fluorine incorporated in place of oxygen in a low-density amorphous InGaZnO$_4$ network (mass density 5.24 g/cm³), O site, pre-defect bonds 1.81/1.85 Å to Ga and 2.01 Å to Zn, E$_F$ = E$_C$, vs. ½F$_2$ and ½O$_2$ / HISS (remark: a learned potential made the glass; not checked against measurements; one site in one model; may include the glass's own relaxation; the ion has left its site, so it's more like an interstitial near a neutral vacancy) / defect formation energy E^f[X^q] for q = -1: 0.61 eV
SiN(CH$_3$)$_2$* on Si-terminated C54-TiSi$_2$(111) / optB88-vdW//rev-vdW-DF2 (remark: the same calculation in rev-vdW-DF2 missed its lab check) / formation energy with CH$_4$(g), NH$_3$(g), SiH$_4$(g) and H$_2$(g) as reference species: 1.25 eV
CN adsorbate on W(110) / rev-vdW-DF2 (remark: this method missed its lab check) / E$_f$ [CH$_4$(g)/NH$_3$(g)/H$_2$(g) reference]: 0.27 eV
nitrogen-on-oxygen substitutional defect in amorphous indium-gallium-zinc oxide (In:Ga:Zn molar ratio of 3:2:1), threefold O site in the pristine host with Ga at 1.84 Å and In at 2.08 and 2.11 Å, E$_F$ = E$_C$, ½N$_2$ and ½O$_2$ as references / DFT (r2SCAN) (remark: a learned potential made the glass; not checked against measurements, and a related check on crystals missed; one site in one model) / defect formation energy E^f[X^q] for q = +1: 5.04 eV / defect formation energy E^f[X^q] for q = -1: 4.58 eV
SiHF2 adsorbed on Mo/Si-terminated tetragonal MoSi2(110) / RPBE//rev-vdW-DF2 (remark: the same calculation in rev-vdW-DF2 missed its lab check) / E$_f$ [HF(g)/SiH$_4$(g)/H$_2$(g) reference]: -2.68 eV
CH$_2$C(O)CHCC adsorbed on the (010) surface of ScSi with mixed Sc/Si termination (lattice parameters c < a < b) / optB88-vdW//rev-vdW-DF2 (remark: the same calculation in rev-vdW-DF2 missed its lab check) / E$_f$ [CH$_4$(g)/H$_2$O(g)/H$_2$(g) reference]: 4.77 eV
Co(CO)$_2$(ads) on CoSi$_2$(111) with Si termination / r²SCAN+rVV10//rev-vdW-DF2 (remark: the same calculation in rev-vdW-DF2 missed its lab check) / ΔE$_f$ [Co(s), CH$_4$(g), H$_2$O(g), H$_2$(g) reference]: 2.65 eV
atomic Si adsorbed on Si-terminated NbSi2(10-12) / r²SCAN+rVV10//rev-vdW-DF2 (remark: the same calculation in rev-vdW-DF2 missed its lab check) / E$_f$ (vs. SiH$_4$(g), H$_2$(g)): -0.24 eV
Al(C2H5)Cp adsorbed on Al-terminated Al3Ti(110) / r²SCAN+rVV10//rev-vdW-DF2 (remark: the same calculation in rev-vdW-DF2 missed its lab check) / formation energy w.r.t. Al(s) + CH$_4$(g) + H$_2$(g): 6.83 eV
Zn(acac) adsorbed on Ru(0001), acac: acetylacetonate / rev-vdW-DF2 (remark: this method missed its lab check) / ΔE$_f$ [Zn(s), CH$_4$(g), H$_2$O(g), H$_2$(g) reference]: 3.33 eV
nitrogen-on-oxygen substitutional defect in amorphous indium-gallium-zinc oxide (In:Ga:Zn molar ratio of 2:2:1), threefold O site in the pristine host with Ga at 1.79 Å and In at 2.10 and 2.12 Å, E$_F$ = E$_C$, ½N$_2$ and ½O$_2$ as references / hybrid DFT (HSE06) (remark: a learned potential made the glass; not checked against measurements, and a related check on crystals missed; a single hole may be bound too weakly; one site in one model) / defect formation energy E^f[X^q] for q = 0: 4.56 eV
interstitial H in amorphous In-Ga-Zn oxide (In:Ga:Zn = 2:1:2), mean over 3 sites with 2 In around the hydroxyl's O, Fermi level at the conduction band minimum, against ½H2 / hybrid DFT (HSE06) (remark: a learned potential made the glass; not checked against measurements) / defect formation energy E^f[X^q] for q = +1: -1.16 eV
adsorbed SiF$_2$I on the Ru/Si-terminated (110) surface of CsCl-type RuSi / r²SCAN+rVV10//rev-vdW-DF2 (remark: the same calculation in rev-vdW-DF2 missed its lab check) / formation energy with HF(g), SiH$_4$(g), HI(g) and H$_2$(g) as reference species: -5.19 eV
nitrogen-on-oxygen substitutional defect in amorphous indium-gallium-zinc oxide (In:Ga:Zn molar ratio of 3:1:1), O site with Ga–O = 1.87 Å and In–O = 2.18, 2.25, 2.30 Å before defect formation, E$_F$ = E$_{CBM}$, chemical potentials from ½N$_2$ and ½O$_2$ / DD-PBE0 (remark: a learned potential made the glass; not checked against measurements, and a related check on crystals missed; one site in one model) / defect formation energy E^f[X^q] for q = +1: 6.27 eV / defect formation energy E^f[X^q] for q = -1: 3.66 eV
Co(C$_2$H$_5$)Cl adsorbate on Co(0001) / optB88-vdW//rev-vdW-DF2 (remark: the same calculation in rev-vdW-DF2 missed its lab check) / ΔE$_f$ [Co(s), CH$_4$(g), HCl(g), H$_2$(g) reference]: 0.39 eV
an O vacancy in amorphous In-Ga-Zn oxide (In:Ga:Zn = 1:3:2), mean over 3 sites with 1 In + 2 Ga around the O site, Fermi level at the conduction band minimum, against ½O2 / hybrid DFT (HSE06) (remark: a learned potential made the glass; not checked against measurements) / defect formation energy E^f[X^q] for q = 0: 3.85 eV